Calculated properties

1. hexagonal ordered Na0.5Li1.5Pt [#187]: r²SCAN+rVV10, from the optical spectrum free-carrier plasma energy 5.47 eV
2. rhombohedral Na3AuTe2 [#167]: DFT-HSE06 theoretical energy band gap 2.77 eV
3. tetragonal Ca2NiRhH5 [#123]: phonons alone in r²SCAN, at 300 K mean free path of conduction electrons at 300 K with the r2SCAN meta-GGA 33.9 nm
4. tetragonal Ca2ThS3 [#129]: DFT-r2SCAN ΔE_f -2.30 eV per atom
5. ScH [P-3m1]: DFT-r2SCAN V/N 13.2 Å³ per atom
6. rhombohedral Rh2S3 [#167]: DFT-r2SCAN magnetic moment 0.00 μ_B/atom
7. tetragonal CaRhN [#131]: anisotropic Eliashberg theory in PBEsol superconducting critical temperature T_c (anisotropic Migdal–Eliashberg) 4.3 K
8. rhombohedral NdCdOBr3 [#166]: r²SCAN+rVV10 (remark: 4f levels left out) theoretical energy band gap 3.61 eV